First-principles data

formula	case	functional	remark	film thickness from the topmost atom of the uncoated substrate to the topmost atom of the monolayer, ignoring hydrogen [Å]
rutile SnO$_{2}$, clean (110) surface	ordered monolayer of the sulfonic acid C6H6O3S (R-SO3H → RSO3* + H*, R = phenyl, H* on a surface anion), surface density 4.66 molecules per nm², 2 in each cell	rev-vdW-DF2	this kind of calculation missed its lab check; sensitive to the slab's thickness; not every molecule is bonded to the surface	6.4
bare Co(0001) substrate	ordered monolayer of the carboxylic acid C7HF5O2 (R-COOH → RCOO* + ½ H2, R = pentafluorophenyl), surface density 2.72 molecules per nm², 1 in each cell	rev-vdW-DF2	this kind of calculation missed its lab check	8.3
clean RuAl(110) surface	ordered monolayer of the thiol C7H8S (R-SH → RS* + ½ H2, R = benzyl), surface density 3.99 molecules per nm², 2 in each cell	rev-vdW-DF2	this kind of calculation missed its lab check; r2SCAN+rVV10's magnetism here may be an artefact	6.6